Computed values

DFT-PBEsol run on intermetallic ReFe3 (space group P6_3/mmc, hexagonal), (0001) face, film 6.1 angstroms in thickness (remark: doubtful) finished: density of electronic states g(E) within roughly 0.2 eV on either side of the Fermi level = 1.048 states/eV per atom, electron spin polarization in an energy window around EF = -30.57 %, maximum spin magnetic moment on a single atom = 2.056 Bohr magnetons
DFT-PBEsol run on Ag2Ba2CS (space group P-6m2, hexagonal) finished: density of electronic states g(E) within roughly 0.2 eV on either side of the Fermi level = 0.119 states/eV per atom
LDA (VWN) run on NiCuZn2 (space group Pmmm) finished: density of electronic states g(E) within roughly 0.2 eV on either side of the Fermi level = 0.395 states/eV per atom, average band velocity magnitude at EF = 6.761 10⁵ m/s
DFT-PBE run on C2SiW (space group R3m, rhombohedral), (11-20) face, film 4.7 angstroms in thickness finished: density of electronic states g(E) within roughly 0.2 eV on either side of the Fermi level = 0.458 states/eV per atom
DFT (LDA) run on BrHg2P (space group R3m, rhombohedral), 2D sheet, layer count 2 finished: density of electronic states g(E) within roughly 0.2 eV on either side of the Fermi level = 0.121 states/eV per atom
DFT-PBEsol run on Cu3Au-type TiZn3, (111) face, film 8.9 angstroms in thickness finished: density of electronic states g(E) within roughly 0.2 eV on either side of the Fermi level = 0.848 states/eV per atom
DFT-PBE run on Cu3Au-type Pt3Ti, (111) face, film 6.8 angstroms in thickness finished: density of electronic states g(E) within roughly 0.2 eV on either side of the Fermi level = 0.658 states/eV per atom
DFT-PBEsol run on intermetallic Pt2Al3 (space group P-3m1, trigonal), (10-10) face, film 3.6 angstroms in thickness finished: density of electronic states g(E) within roughly 0.2 eV on either side of the Fermi level = 0.542 states/eV per atom